{"compound": "surface reaction CH₃CH₂I_ads → CH₃CHI_ads + H_ads on Ir(111) with 7.8 × 10¹⁴ cm⁻² of preadsorbed CO", "system": "supercell area of 1.03 nm²", "method": "harmonic transition-state theory on RPBE//rev-vdW-DF2", "remark": "the layer rearranges into a higher form than its reference, and a lower one may exist; the barrier may be too high, as the path starts above the reactants' lowest state; the reactant is unbound in this method, so this means little", "log₁₀ of the forward rate constant k_f (s⁻¹) at 200 °C": -9.3, "log₁₀ of the forward rate constant k_f (s⁻¹) at 300 °C": -5.6, "log₁₀ of the forward rate constant k_f (s⁻¹) at 400 °C": -2.9}